{"formula": "AuPd2", "sg": "I4/mmm", "case": "neutral Au-on-Pd antisite defect, 27-atom cell, Pd-rich growth conditions", "xc": "r2SCAN", "E_f [eV]": 0.07}
{"formula": "Cr2FeSe4(1 1 0)", "sg": "C2/m", "case": "10.2 Å thick layer", "xc": "MACE-MPA-0 (machine-learned potential)", "specific surface energy [J/m2]": 0.51}
{"formula": "BSe", "sg": "R-3m", "case": "sheet, 1 layer", "xc": "rev-vdW-DF2", "calculated E_gap [eV]": 2.99}
{"formula": "BaCuBSe3", "sg": "C2/m", "xc": "HSE06", "minimum nearest-neighbour distance [Å]": 1.921}
{"formula": "TiCrC", "sg": "R3m", "xc": "MS-B86bl", "remark": "doubtful: it includes the strain energy of another functional's geometry", "formation enthalpy [eV/atom]": -0.26}
{"formula": "Pd8Cr(1 0 0)", "sg": "I4/mmm", "case": "12.3 Å thick layer", "xc": "HSE06", "remark": "not the ground state", "calculated E_gap [eV]": 0.00}
{"formula": "Pt6Ga8Ge", "sg": "R-3", "case": "Ni substituting for Pt, 1 in 12", "xc": "r2SCAN", "energy of substitution [eV]": 0.73}
{"formula": "AlW4Ta5(1 1 0)", "sg": "P4/mmm", "case": "9.2 Å thick layer", "xc": "r2SCAN", "workfunction [eV]": 4.88}